First-principles data

Formula; Symmetry; Theory; Result
Sc2ZrN3; Immm; r²SCAN; lowest principal value of ρe-ph at 300 K from the r2SCAN functional 10.44 micro-ohm cm
trigonal Ca6RhPt intermetallic; P-31c, no. 163; r²SCAN; lowest principal value of ρe-ph at 300 K from the r2SCAN functional 25.04 micro-ohm cm
hexagonal ThNbSi3 (thorium niobium silicide); P63/mmc, no. 194; r²SCAN; lowest principal value of ρe-ph at 300 K from the r2SCAN functional 18.20 micro-ohm cm
hexagonal Zr2AlN (zirconium aluminum nitride); P63/mmc, no. 194; r²SCAN; lowest principal value of ρe-ph at 300 K from the r2SCAN functional 22.50 micro-ohm cm
monoclinic MgTi4N5 (magnesium titanium nitride); C2/m, no. 12; r²SCAN; "lowest principal value of ρe-ph at 300 K from the r2SCAN functional 32.80 micro-ohm cm; resistivity ratio of the least conductive to the most conductive direction at the r2SCAN level 1.35; Ziman resistivity ρe-ph at T = 77 K (r²SCAN) 2.93 micro-ohm cm; r2SCAN relative temperature coefficient of the electron-phonon resistivity, d(ln ρ)/dT, at 300 K 0.442 % per K; Drude momentum relaxation time at T = 300 K calculated with r²SCAN 5.8 fs; unscreened plasma frequency ωp from the r²SCAN functional 4.68 eV"
rhombohedral Nb3Mo3Al2 intermetallic; R32, no. 155; r²SCAN; "lowest principal value of ρe-ph at 300 K from the r2SCAN functional 117.78 micro-ohm cm; resistivity ratio of the least conductive to the most conductive direction at the r2SCAN level 1.01; Ziman resistivity ρe-ph at T = 77 K (r²SCAN) 17.08 micro-ohm cm; r2SCAN relative temperature coefficient of the electron-phonon resistivity, d(ln ρ)/dT, at 300 K 0.366 % per K; Drude momentum relaxation time at T = 300 K calculated with r²SCAN 4.5 fs; unscreened plasma frequency ωp from the r²SCAN functional 3.03 eV"
B27 TiSi; -; r²SCAN; "lowest principal value of ρe-ph at 300 K from the r2SCAN functional 20.27 micro-ohm cm; resistivity ratio of the least conductive to the most conductive direction at the r2SCAN level 1.05; Ziman resistivity ρe-ph at T = 77 K (r²SCAN) 1.56 micro-ohm cm; r2SCAN relative temperature coefficient of the electron-phonon resistivity, d(ln ρ)/dT, at 300 K 0.421 % per K; Drude momentum relaxation time at T = 300 K calculated with r²SCAN 38.9 fs; unscreened plasma frequency ωp from the r²SCAN functional 2.46 eV"
monoclinic Ag2Au9In intermetallic; C2/m, no. 12; r²SCAN; "lowest principal value of ρe-ph at 300 K from the r2SCAN functional 6.04 micro-ohm cm; resistivity ratio of the least conductive to the most conductive direction at the r2SCAN level 1.22; electron-phonon resistivity at 77 K in the Ziman approximation 1.54 micro-ohm cm; r2SCAN relative temperature coefficient of the electron-phonon resistivity, d(ln ρ)/dT, at 300 K 0.340 % per K; Drude momentum relaxation time at T = 300 K calculated with r²SCAN 13.5 fs; unscreened plasma frequency ωp from the r²SCAN functional 7.27 eV"